First-principles data

formula & system & theory & remark & E_B(Cu 2p3/2) (E_F = 0, calibrated to one experimental line) [eV] & Cu 2p3/2 binding energy shift relative to the substrate peak [eV] \\
\hline
pristine Cu(111) & surface Cu atom (bonded to 9 Cu, and to N of the adsorbate; 0.2 Å above the adsorbate-free surface's top heavy atom) beside intact adsorbed HNEt2, coverage 1.14 per nm² & PBEsol ΔSCF on r2SCAN+rVV10 geometries & its lab check passed, but had no case like this & 932.48 & -0.33 \\